| formula | symmetry | case | method | remark | result |
|---|---|---|---|---|---|
| Ni6FeGe | P4/mmm | - | r²SCAN+rVV10 | - | density of states N(E) averaged over approximately E_F ± 0.4 eV 0.573 states/eV per atom; spin polarization near the Fermi level -46.35 %; max. atomic spin moment m_s 3.265 μ_B |
| InZn2Sc3 | P4/mmm | magnesium substitutional on indium, 25% Mg substitution | PBEsol | - | density of states N(E) averaged over approximately E_F ± 0.4 eV 0.790 states/eV per atom |
| Zn2CdMgTe4 | R3m | neutral cadmium antisite on the zinc site (site 1 of 2), 32-atom simulation cell, with respect to the elemental phases | MACE-MPA-0 (machine-learned potential) | - | energy of formation 0.0 eV |
| calcium metavanadate | C2/m | carbon substitutional on oxygen (site 3 of 3), 1-in-18 replacement | PBEsol | - | computed widest band gap in the vicinity of the Fermi level 0.729 eV; computed energy of the lowest unoccupied state relative to the highest occupied state 0.729 eV |
| AuPt2La2 | P4/mbm | neutral interstitial hydrogen, 30-atom simulation cell, with respect to the elemental phases | HSE06 | doubtful: it includes the strain energy of another functional's geometry | energy of formation -0.2 eV |
| AlTi4CNO | Imm2 | - | HSEsol | - | computed VBM–CBM gap 0.0 eV |
| C3N2H4I | C2/m | sheet, 2 layers | LDA | - | E_vac − E_CBM 3.2 eV |
| Ga10Ru4CaSr | C2/m | - | PET-MAD-S 1.6 (machine-learned potential) | - | formation energy from the elements -0.4 eV atom⁻¹ |
| HgAg2GeS4 | I-4 | - | PET-OMAD-S (machine-learned potential) | - | stiffness matrix element C44 20.61 GPa; highest Γ-point phonon frequency of the simulation cell 352.0 cm^-1; polycrystalline Poisson's ratio ν (Hill average) 0.386; aggregate compressional wave velocity V_P 3.806 km/s; transverse wave speed c_T in a polycrystalline solid 1.640 km/s; Debye temperature from elastic constants 195.5 K |
| MoTi2Sb | P4/mmm | (110) surface plane, 9.6 Å thick layer | r2SCAN | - | surface energy per unit area 1.3 J/m^2 |
| Ag2Ni3Co5 | P3m1 | rhodium substitutional on cobalt (site 5 of 5), 20% Rh substitution | PBEsol+DMFT | - | largest local d moment surviving at long times in the paramagnet 1.566 μ_B; max. instantaneous d moment 1.863 μ_B |
| FrK2H3 | P-3m1 | (11-20) surface, 4.1 Å film | PBEsol | - | ionisation energy 3.4 eV |
| A15 Nb3Te | - | - | PET-OMAD-S (machine-learned potential) | - | aggregate compressional wave velocity V_P 5.612 km/s; transverse wave speed c_T in a polycrystalline solid 3.140 km/s; Debye temperature from elastic constants 397.7 K |
| Au3Cr | I4/mmm | neutral interstitial nitrogen, 32-site supercell | HSE06 | - | density of states N(E) averaged over approximately E_F ± 0.4 eV 0.245 states/eV per atom; spin polarization near the Fermi level -13.33 %; total magnetization of the cell 2.109 μ_B; max. atomic spin moment m_s 4.025 μ_B |
| ordered Hf0.5Zr1.5S3 | C2/m | - | HSE06 | - | density of states N(E) averaged over approximately E_F ± 0.2 eV 0.390 states/eV per atom |
| Fe4Mn8Y | Immm | - | PBEsol+DMFT | - | largest local d moment surviving at long times in the paramagnet 1.116 μ_B; max. instantaneous d moment 2.323 μ_B |
| Mn3Rb2Se4 | Ibam | neutral vacancy on the selenium sublattice, 36-atom simulation cell, with respect to the elemental phases | HSE06 | not the ground state; doubtful: it includes the strain energy of another functional's geometry | energy of formation 3.7 eV |
| Pb2KRbAs2 | P3m1 | - | HSE06 | - | computed widest band gap in the vicinity of the Fermi level 0.650 eV; computed energy of the lowest unoccupied state relative to the highest occupied state 0.650 eV |
| CsCl-type cobalt monosilicide | Pm-3m | zinc substitutional on cobalt, 12.5% Zn substitution | PBEsol | - | density of states N(E) averaged over approximately E_F ± 0.4 eV 0.760 states/eV per atom; total magnetization of the cell 0.003 μ_B; max. atomic spin moment m_s 0.001 μ_B |
| SnNiPdTi | F-43m | - | HSE06 | doubtful: it includes the strain energy of another functional's geometry | formation energy from the elements -0.6 eV atom⁻¹ |
| SnHgK2Se4 | I-42m | neutral vacancy on the mercury sublattice, 32-site supercell | LDA | - | total magnetization of the cell 1.985 μ_B; max. atomic spin moment m_s 0.246 μ_B |
| CN | Pnnm | selenium substitutional on carbon, 6.25% Se substitution | HSE06 | - | cell length a 3.920 Å; unit-cell parameter b 5.638 Å; lattice parameter c 2.382 Å; doped-site bond distance d_avg, averaged over the 4 nearest neighbours 1.835 Å; per-atom volume change ΔV/V_0 8.405 % |
| HfSe | P6_3/mmc | neutral vacancy on the selenium sublattice, 36-site supercell | PBEsol | - | density of states N(E) averaged over approximately E_F ± 0.4 eV 0.383 states/eV per atom |
| Mo2WNb | F-43m | (110) surface plane, 6.7 Å thick layer | HISS | - | work function Φ 4.8 eV |
| Sc2S2Se | Immm | Br substituting for Se, 1 in 7 | HSE06 | doubtful: it includes the strain energy of another functional's geometry | substitution energy E_sub 0.6 eV |
| AgCuZn2 | I-4m2 | (100) surface, 7.4 Å film | r²SCAN+SOC | - | surface energy per unit area 1.3 J/m^2 |
| VSe2H | R3m | nanosheet, thickness of 5 layers | r²SCAN+D3(BJ) | doubtful | E_vac − E_CBM 4.5 eV |
| Ni3RuLa2Si4 | P-4m2 | - | PBEsol | - | stiffness matrix element C33 202.3 GPa; stiffness matrix element C44 97.46 GPa; polycrystalline Poisson's ratio ν (Hill average) 0.261 |
| TaTi3V6Cu2 | R3m | - | r²SCAN+SOC | doubtful: it includes the strain energy of another functional's geometry | formation energy from the elements 0.0 eV atom⁻¹ |
| KRb2At3 | P-3m1 | (11-20) surface plane, 10.4 Å thick layer | HSE06 | - | computed VBM–CBM gap 3.7 eV |
| Ga2InAsSb2 | Cm | (010) surface plane, 6.5 Å thick layer | PBEsol | - | E_vac − E_CBM 4.6 eV |
| Cd3Mg2Se2Te3 | Cm | (010) surface plane, 4.5 Å thick layer | PBEsol | - | E_vac − E_CBM 3.4 eV |